MgZn7Se8 (space group F-43m), C on Se's site, an ordered alloy, on the 16e site with 3 Zn + 1 Mg neighbours at a mean 2.47 Å, with the pure elements as reservoirs by HSE (remark: not checked against measurements) → ΔHf (EF = E_VBM + Eg/2) 5.75 eV, defect charge state q (EF at midgap) -1 e, E_f(q = +2, EF = E_VBM) 5.79 eV, E_f(q = +1, EF = E_VBM) 5.97 eV, E_f(q = 0, EF = E_VBM) 6.43 eV, E_f(q = -1, EF = E_VBM) 7.00 eV
oxidative addition Rh(CH₂CHCH₂)(CO)₂(g) + SiH₂Cl₂(g) → Rh(CH₂CHCH₂)(SiH₂Cl)Cl(CO)₂(g) by r2SCAN-D4//ωB97X-D3(BJ) (remark: the same calculation in ωB97M-V missed its lab check on transition metals' reaction enthalpies; the path may end in a higher isomer of the product) → ΔH_rxn at 298 K 8.2 kJ/mol
monoclinic HfO₂ (space group P2₁/c), nearest-neighbor In_Hf–Hᵢ pair, lowest-energy configuration for each charge state by HSEsol (remark: the pair may not be bound; not checked against measurements) → relaxation volume in charge state -2 with the Fermi level at the valence band maximum 11.2 Å3, trace of the relaxation volume tensor for q = -2, EF at the CBM 7.6 Å3, ∂E^f/∂ε_biax, (001) plane, tensile ε > 0, q = -2, EF = VBM -151 meV/%, linear coefficient of E_f(ε) for uniaxial stress in the [100] direction, ε > 0 in tension, charge state -2, εF at the VBM -179 meV/%
NiSi (space group Pnma), Pᵢ, P kicks out one Si and occupies its site, PH₃ and H₂ partial pressures of 1 bar each, neglecting compound formation by PBEsol on rescaled r2SCAN geometries (remark: not checked against measurements; the lowest interstitial has a host atom off its site, which may take a high barrier to reach; in the undisturbed crystal it would dissolve less, bind to vacancies much more strongly and perhaps move faster) → common logarithm of the equilibrium P-to-host atom ratio in solid solution at 100 °C -32.5, common logarithm of the equilibrium P-to-host atom ratio in solid solution at 400 °C -17.6, common logarithm of the equilibrium P-to-host atom ratio in solid solution at 800 °C -10.5